Calculated properties

MoRe intermetallic [No. 166], in the unit cell of MoMn | PBE | D(E) averaged from about 0.2 eV below to about 0.2 eV above EF 0.957 states/eV per atom | Fermi velocity averaged over the Fermi surface 6.334 10⁵ m/s